DFT results

A vacancy of P in zinc-blende InP (F-43m) (charge -1, atom: P with 4 In at 2.55 to 2.59 Å, 4.2 Å from the defect) was studied in HSE06 ΔSCF on r2SCAN geometries (remark: such values missed their lab check, which had only other elements; one k-point can split like atoms by about 0.3 eV), where its core-level P 2p binding-energy shift (relative to the perfect crystal) equals -0.41 eV.